MnHgTe2 in R-3m was studied in DFT (PBEsol), where its average volume per atom equals 24.7 Å³ per atom.

Within DFT (PBEsol), Ti6CuSe2 in P-62m is found to have an average volume per atom of 15.3 Å³ per atom.

tetragonal W4Nb5 in I4/mmm, no. 139 was studied in r2SCAN meta-GGA, where its average volume per atom equals 17.0 Å³ per atom.

monoclinic ordered Al0.25In0.75Br3 in C2, no. 5 was studied in rev-vdW-DF2, where its average volume per atom equals 30.4 Å³ per atom.

BaPbTiSnO6 in Pmmm was studied in DFT (PBEsol), where its average volume per atom equals 13.0 Å³ per atom.

monoclinic Ga4N3As in Cm, no. 8 was studied in r2SCAN meta-GGA, where its average volume per atom equals 13.9 Å³ per atom.

Within vdW-DF3-opt1, monoclinic Sn2Pb2SSe3 in C2/m, no. 12 is found to have an average volume per atom of 27.0 Å³ per atom.

Within r2SCAN meta-GGA, cubic Ga2Sc6N in Fm-3m, no. 225 is found to have an average volume per atom of 18.8 Å³ per atom.

Within PET-OMat-S (machine-learned potential), orthorhombic AlPd in Pnma, no. 62 is found to have an average volume per atom of 15.6 Å³ per atom.

orthorhombic Ir5Ti6 in Cmmm, no. 65 was studied in r2SCAN meta-GGA, where its average volume per atom equals 15.7 Å³ per atom.

orthorhombic Cd2ZnRu6La6 in Immm, no. 71 was studied in r2SCAN meta-GGA, where its average volume per atom equals 22.6 Å³ per atom.

monoclinic Cd2KCsP2 in C2/m, no. 12 was studied in DFT (PBEsol), where its average volume per atom equals 29.4 Å³ per atom.

Within PET-MAD-S 1.6 (machine-learned potential), monoclinic TaZrC in C2/m, no. 12 is found to have an average volume per atom of 15.3 Å³ per atom.

Within DFT (PBEsol), rhombohedral Rh4As4TeSe3 in R3, no. 146 is found to have an average volume per atom of 17.9 Å³ per atom.

monoclinic Pb5SSe2Te2 in C2/m, no. 12 was studied in r2SCAN meta-GGA, where its average volume per atom equals 30.9 Å³ per atom.

tetragonal WSO2 in P4/mmm, no. 123 was studied in vdW-DF-C09, where its average volume per atom equals 17.0 Å³ per atom.